| formula | symmetry | functional | occupation n_3d per Cu atom | Cu 3d-band center vs. EF (occupied states) [eV] | occupation n_3d per Fe atom | Fe 3d-band center vs. EF (occupied states) [eV] | occupation n_2p per O atom | O 2p-band center vs. EF (occupied states) [eV] |
|---|---|---|---|---|---|---|---|---|
| Cu3MgFe2O8 | R-3m | r2SCAN+U | 9.0 | -4.91 | 5.7 | -6.30 | 5.2 | -3.83 |